| crystal | system | theory | remark | lower limit of log10 of the uptake-rate ratio Ru(0001)/HfO2 at 150 °C | lower limit of log10 of the uptake-rate ratio Ru(0001)/HfO2 at 250 °C | lower limit of log10 of the uptake-rate ratio Ru(0001)/HfO2 at 350 °C | upper limit of log10 of the uptake rate on Ru(0001) over that on HfO2 at 150 °C | upper limit of log10 of the uptake rate on Ru(0001) over that on HfO2 at 250 °C | upper limit of log10 of the uptake rate on Ru(0001) over that on HfO2 at 350 °C |
|---|---|---|---|---|---|---|---|---|---|
| Ru(0001) (clean) vs. a-HfO2 (6.7 OH nm⁻²) | initial uptake of dichlorobis(cyclopentadienyl)hafnium after the inhibitor bis(dimethylamino)dimethylsilane (100 Pa; a layer with a one-molecule gap in each cell wherever it stays), precursor at 10 Pa | transition-state theory on optB88-vdW//r2SCAN+rVV10 (no better than guessing on published processes) | r2SCAN+rVV10 missed its lab check on sticking probabilities; first steps on ideal surfaces, not a film's selectivity; one patch of a glass that a learned potential made; the limits are for a further step that takes 1 s or no time; this approach missed its lab check on selectivity; uptake on HfO2 is rough; uptake on Ru(0001) is rough | -10.9 | -12.4 | -9.3 | 3.9 | 0.9 | 0.4 |